r²SCAN predicts that Ca3Pd2Ga3Ge [P-62m] has a formation energy of -0.63 eV per atom. GGA-PBEsol gives orthorhombic RuPd5GeSi2 [Amm2] a formation energy of -0.57 eV per atom. PET-OMAD-S (machine-learned potential) predicts that rhombohedral GeSe [R-3m] (remark: doubtful: it includes the strain energy of another functional's geometry) has a formation energy of -0.26 eV per atom. Experimentally, GeSe (Pnma) has a formation enthalpy of -50.3 kJ/mol (298.15 K). MACE-MPA-0 (machine-learned potential) predicts that orthorhombic MgHfTiO5 [Cmc2_1] has a formation energy of -3.31 eV per atom. PET-OMat-S (machine-learned potential) predicts that monoclinic In2GaP3 [Cm] has a formation energy of -0.27 eV per atom. GGA-PBEsol gives orthorhombic SiSn [Fmmm] a formation energy of 0.23 eV per atom. MACE-MPA-0 (machine-learned potential) predicts that orthorhombic Pt4Pd3 [Immm] has a formation energy of -0.03 eV per atom. r²SCAN gives K6InTe4Cl [P63mc] a formation energy of -1.34 eV per atom. MACE-MPA-0 (machine-learned potential) predicts that tetragonal Ru5Co3Ge2Si6 [P4mm] has a formation energy of -0.44 eV per atom. r²SCAN predicts that rhombohedral Pd3Ge4 [R-3m] has a formation energy of -0.24 eV per atom. r2SCAN+D3(BJ) gives monoclinic InGa5Te4S2 [Cm] a formation energy of -0.50 eV per atom. r²SCAN gives triclinic Ir8Te9S3 [P1] a formation energy of -0.25 eV per atom. HSE predicts that Mg2RuH6 [Fm-3m] has a formation energy of -0.44 eV per atom. vdW-DF-C09 gives a sheet of PH4I [P4/nmm] (1 layer) a formation energy of -0.07 eV per atom. SevenNet-0 (machine-learned potential) predicts that tetragonal IrPdZnSn [I-4m2] has a formation energy of -0.32 eV per atom. HSE gives rhombohedral SrIn2SnO6 [R-3] a formation energy of -1.91 eV per atom. WC predicts that Ga5AlN3As3 [P31m] (remark: doubtful: it includes the strain energy of another functional's geometry) has a formation energy of -0.16 eV per atom. SG4 gives tetragonal SrMgZnGe2 [I-4m2] (remark: doubtful: it includes the strain energy of another functional's geometry) a formation energy of -0.43 eV per atom. SevenNet-0 (machine-learned potential) gives orthorhombic PtAgHg3Cu3 [Pmmm] a formation energy of 0.12 eV per atom. LDA predicts that Hf4Cu4Ge2Si2Bi3Sb [Fmm2] (remark: doubtful: it includes the strain energy of another functional's geometry) has a formation energy of -0.14 eV per atom. r²SCAN predicts that orthorhombic Ni4In6BiSb [Amm2] has a formation energy of -0.09 eV per atom. r²SCAN predicts that Cu4MnSe4 [I-42m] has a formation energy of -0.35 eV per atom. MACE-MPA-0 (machine-learned potential) gives trigonal La3Rh9B2Ge [P-3m1] a formation energy of -0.67 eV per atom. HSE gives La3NiIr2Zn3 [P-62m] (remark: doubtful: it includes the strain energy of another functional's geometry) a formation energy of -0.60 eV per atom. GGA-PBEsol predicts that orthorhombic B4AlSbP2As2 [Imm2] has a formation energy of -0.02 eV per atom. rev-vdW-DF2 predicts that monoclinic ZrSnSe3Te [Cc] has a formation energy of -0.71 eV per atom. PET-OMAD-S (machine-learned potential) gives rhombohedral In5AlP6 [R3] a formation energy of -0.26 eV per atom. r2SCAN+D3(BJ) predicts that TaNbSn3S7Se3 [Cm] has a formation energy of -0.74 eV per atom. HSE predicts that orthorhombic MoWSe6 [Amm2] (remark: doubtful: it includes the strain energy of another functional's geometry) has a formation energy of 0.05 eV per atom. HSE gives hexagonal Ti4AuZnC2 [P-6m2] (remark: doubtful: it includes the strain energy of another functional's geometry) a formation energy of -0.70 eV per atom. r²SCAN predicts that rhombohedral BaCu2In [R-3m] has a formation energy of -0.20 eV per atom. GGA-PBEsol gives cubic La4Po3Te [Pm-3m] a formation energy of -1.34 eV per atom.